Simulation summary

Compound; Space group; System; Functional; Remark; Result; expt.
Zn5C2Te; P-62m; -2% biaxial strain in the (0001) plane; MACE-MPA-0+D3(BJ) (machine-learned potential); -; "elastic strain energy 4.790 meV per atom; average of the two in-plane principal stresses (tension taken as positive) -2.279 GPa"; -
orthorhombic AgBiCa2O4; #26; -; MACE-MPA-0 (machine-learned potential); -; E_f -1.8 eV/atom; -
S; P3121; -; hybrid DFT (HSE06); -; theoretical band gap 2.3 eV; S (native sulfur, Fddd): band gap 2.6 eV (approximate)
ferroelectric lithium metatantalate; #161; +1% uniaxial deformation along [11-20]; PBE0@PBE; -; theoretical band gap 6.3 eV; unstrained LiTaO3 (R3c): band gap 4.8 eV
tetragonal AlBSb2; #115; -; revPBE+D3(BJ); -; K0 74 GPa; -
monoclinic Ge4PbSiSn2; #6; -; DFT (r2SCAN); -; near-Fermi-level density of states (DOS, window half-width ≈ 0.2 eV) 0.056 states/eV per atom; -
orthorhombic NbTe4W; #31; +1.2% isotropic strain within the (100) plane; PBE+D3(BJ); -; "longest Nb–X distance (X = first-shell neighbor) 2.929 Å; out-of-plane strain ε⊥ for the (100) orientation -0.629 %"; -
tetragonal Al3GaSe4; #121; -; DFT (PBEsol); -; volume 22 Å³ per atom; -
trigonal GeSi3; #156; +3% isotropic strain within the (0001) plane; CHGNet 0.3.0 (machine-learned potential); -; "elastic strain energy 9.995 meV per atom; average of the two in-plane principal stresses (tension taken as positive) 2.324 GPa"; -
MoSSe; -; 2D sheet, in-plane strain: +1%, biaxial; GFN1-xTB (tight binding); -; minimum optical phonon frequency ω_min at the Γ point (imaginary modes negative) 99.92 cm⁻¹; -
Hg3AsSe4I; -; sheet, +1% biaxial strain in its plane; SevenNet-l3i5 (machine-learned potential); -; "elastic strain energy 0.781 meV per atom; mean normal membrane stress (tension positive) 0.211 N/m"; -
orthorhombic Co3RuSi8; #65; -; BLYP; -; near-Fermi-level density of states (DOS, window half-width ≈ 0.4 eV) 0.398 states/eV per atom; -
rhombohedral Sb2SrZr; #166; same cell size and shape as SrZrBi2; DFT (PBE); -; "near-Fermi-level density of states (DOS, window half-width ≈ 0.2 eV) 0.240 states/eV per atom; ⟨vF⟩ 5.238 10⁵ m/s"; -
orthorhombic MoN2W; #25; -; WC; -; "near-Fermi-level density of states (DOS, window half-width ≈ 0.2 eV) 0.530 states/eV per atom; ⟨vF⟩ 5.380 10⁵ m/s"; -
KEuNi2As2; P-3m1; -; PET-OMat-S (machine-learned potential); -; K0 49 GPa; -
tetragonal O10SbTa3; #99; -; DFT (LDA); doubtful: it includes the strain energy of another functional's geometry; E_f -2.6 eV/atom; -